The (311) surface of cubic Laves phase LaNi2 (ISPIN = 1) was studied in r²SCAN, where its work function equals 2.5 eV. Within r²SCAN, NaLi6La4V8O24 [Pmm2, #25] is found to have a mean atomic volume of 11 Å³ per atom. CuHfF2 [P-4, #81] was studied in r²SCAN (remark: the magnetic order is undecided), where its maximum on-site magnetic moment equals 0.07 Bohr magnetons, its saturation magnetic polarisation J_s equals 0.00 T, its absolute value of the spin polarization at E_F equals 1 % and its min(E_non-FM) − E_FM equals 1 meV per magnetic atom. Within r²SCAN, Be6ZnC2N2 [R-3m, #166] is found to have a heat of formation of -0.5 eV atom⁻¹. Mg3Au2Al5 [C2/m, #12] was studied in r²SCAN, where its ρ equals 5.43 g/cc, its decomposition energy ΔE_d (compound minus competing phases) equals 113 meV/atom, its cohesive energy of the solid equals 3.21 eV atom⁻¹ and its electronic DOS g(E_F) equals 0.34 per eV per atom. Ba3BiSnO4 [C2/m, #12] was studied in r²SCAN, where its heat of formation equals -2.1 eV atom⁻¹. Within r²SCAN, the (111) surface of La2TiVO6 [C2/m, #12] is found to have an ionization potential of 3.2 eV. Within HSE, CdFe2S4 [P-3m1, #164] is found to have a computed band gap E_g of 1.4 eV. Within r²SCAN, ZnBeWMoN4 [R3m, #160] is found to have a heat of formation of -0.6 eV atom⁻¹. Within r²SCAN, Sc2Zr2Ta7C9 [R-3m, #166] is found to have a bulk modulus B_0 of 258 GPa. Within r²SCAN, Ru3Ge [P21, #4] is found to have a heat of formation of -0.1 eV atom⁻¹. InOsO4 [P21212, #18] was studied in r²SCAN, where its net spin moment equals 0.0 Bohr magnetons per atom.